Calculated properties

Calculations on the LiAgTe(110) surface in #216 (4.6 Å film) with HSE06@PBE yield a calculated smallest direct gap of 2.251 eV.

As measured, SnS2 (CdI2 type, P-3m1) has a smallest direct gap of 2.88 eV (single crystal, forbidden direct transitions, optical absorption). With PBE+D2, we obtain for 4H-tin(IV) sulfide a calculated smallest direct gap of 1.431 eV.

Calculations on Ga₆TeSe₃S₂ in #8 with DFT-LDA yield a calculated smallest direct gap of 0.735 eV.

With PBE+D3(BJ), we obtain for ordered Ge₀.₅Si₀.₅O₂ in #14 a calculated smallest direct gap of 2.850 eV.

As measured, bulk SnO (P4/nmm) has a smallest direct gap of 2.27 eV. Calculations on a freestanding sheet of SnO (stannous oxide) in #31 (1 layer) with DFT-LDA yield a calculated smallest direct gap of 2.831 eV.

Calculations on a (11-20) film of RbSrCO3F (about 8 Å thick, with S for the outermost O) with HSE06@PBE yield a calculated smallest direct gap of 4.282 eV.

With HSEsol, we obtain for a freestanding sheet of BiSbTe₃ in #11 (1 layer) a calculated smallest direct gap of 1.374 eV.

As measured, bulk Si3N4 (c (cubic), Fd-3m) has a band gap of 4.8 eV. With HSE06@PBE, we obtain for the β-silicon nitride(0001) surface (7.3 Å film) a calculated smallest direct gap of 3.362 eV.